ion-pair process e⁻ + GaH(AsH3) → [GaH]⁻ + [AsH3]⁺ + e⁻ (gas phase) by PBE0-D3(BJ)//ωB97X-D3(BJ) (remark: not checked against measurements) -> thermochemical threshold energy at 0 K 9.74 eV
silicon (Si), pair made of a substitutional germanium dopant and hydrogen at an interstitial site (Ge_Si–H_i), charge +1, atom: Ge with 1 H at 1.66 Å and 3 Si at 2.38 Å, part of the defect by HSE06 ΔSCF on r2SCAN geometries (remark: such values missed their lab check; one k-point can split like atoms by about 0.3 eV) -> core-level Ge 2p binding-energy shift (relative to Ge on Si's site at charge 0) 1.10 eV
baddeleyite-type hafnium oxide, pair made of substitutional calcium on the hafnium site and substitutional nitrogen on the oxygen site (Ca_Hf–N_O), charge 0, at a 3-fold site of O, C1 symmetry, local vibrational mode: the only one, mainly a stretch of O-N by r2SCAN (remark: its lab check passed, but had no case like this) -> harmonic wavenumber 1013 cm-1, harmonic wavenumber (¹⁵N in place of ¹⁴N at the defect's N) 997 cm-1, harmonic wavenumber (¹⁸O in place of ¹⁶O at an O 1.38 Å from the defect's N) 985 cm-1
HSCH2CH2SH → CH2SH + CH2SH (gas phase), parent molecule: 1,2-ethanedithiol by CCSD(T)//ωB97X-D3(BJ) (remark: not checked against measurements) -> bond dissociation energy at 0 K 3.30 eV
(0001) face of beta-Si3N4 carrying 6.0 NH2 sites and 6.0 NH sites per nm², band of the twist of NH2 bonded to two Si (mixed with the Mo-N stretch of N bonded to Mo and Si; one mode per cell) at the reacting site after the step N-H* + MoCl5 → N-MoCl4* + HCl, 1.5 nm² cell by rev-vdW-DF2 (remark: not checked against measurements; the product may have lower forms) -> infrared intensity (per cell, field normal to the surface) 33 km/mol
β-silicon carbide, hydrogen at an interstitial site (H_i), 3C polytype, charge 0, spin 1/2, about Cs symmetry, nucleus: Si with 1 H at 1.66 Å and 3 C at 1.82 Å, with the most spin by DD-PBE0 on HSE06 geometries (remark: this charge is never the stable one; the cell is far too small for this state) -> net spin on the atom (in its Voronoi cell) 0.117 electrons
a-SiO2 slab with 4.1 surface OH per nm², reaction O-H* + HfCp(NMe2)3 → O-Hf(C5H5)(NMe2)2* + HNMe2 (HfCp(NMe2)3 = (cyclopentadienyl)tris(dimethylamido)hafnium) at a full inhibitor layer of bis(dimethylamino)dimethylsilane (bound by SiMe2(NMe2)2 + H* → SiC4H12N* + C2H7N; 2.1 per nm²), less one molecule per cell,, 1.45 nm² cell, gas at 10 Pa by transition-state theory on r2SCAN+rVV10 (remark: not checked against measurements; one patch of a glass that a learned potential made; the reference layer relaxed to a lower form; the slab has a lower form; with estimated vibrations) -> log10 of the net rate per site in s⁻¹, ignoring competing reactions (150 °C) 4.0, log10 of the net rate per site in s⁻¹, ignoring competing reactions (250 °C) 3.2, log10 of the net rate per site in s⁻¹, ignoring competing reactions (350 °C) 2.3
bare Ru(0001) as against amorphous Ta2O5 with 4.7 × 10¹⁴ OH/cm², initial uptake of bis(ethylcyclopentadienyl)ruthenium with no inhibitor, precursor at 10 Pa by transition-state theory on r2SCAN+rVV10 (no better than guessing on published processes) (remark: this method missed its lab check on sticking probabilities; first steps on ideal surfaces, not a film's selectivity; one patch of a glass that a learned potential made; the limits are for a further step that takes 1 s or no time; the slab has a lower form; this approach missed its lab check on selectivity; uptake on Ru(0001) may be too high) -> lower limit of log10 of the uptake rate on Ru(0001) over that on Ta2O5 (150 °C) 0.0, upper limit of log10 of the uptake rate on Ru(0001) over that on Ta2O5 (150 °C) 10.2
dissociation of adsorbed Al(C2H5)3Cl into adsorbed Al(C2H5)3 and Cl on the Al/Rh-terminated RhAl(110) surface by RPBE//rev-vdW-DF2 (remark: this method puts whole depositions too far uphill) -> reaction energy (each species adsorbed separately) -0.23 eV
dissociation of Al(CH3CH(CH2)CH3)Br2* into AlBr2* and CH3CH(CH2)CH3* on Al-terminated Al3Ti(110) by harmonic transition-state theory on RPBE//rev-vdW-DF2 -> log10 of the forward rate constant in s⁻¹ (200 °C) 7.3, log10 of the forward rate constant in s⁻¹ (300 °C) 8.1, log10 of the forward rate constant in s⁻¹ (400 °C) 8.7, log10 of the backward rate constant in s⁻¹ (300 °C, per site at unit coverages) 8.4, log10 of the reaction probability per collision from the gas (300 °C) -3.4
Ge + Se system (two neutral atoms in free space), lowest electronic state found, spin-unrestricted by scalar-relativistic r2SCAN -> expectation value of S² (2 Å apart) 0.00
the gas-phase dissociative ionization e⁻ + GeCl2Br2 → GeClBr2⁺ + Cl + 2 e⁻ by B2GP-PLYP-D3(BJ)//ωB97X-D3(BJ) (remark: not checked against measurements) -> thermochemical threshold energy at 0 K 11.85 eV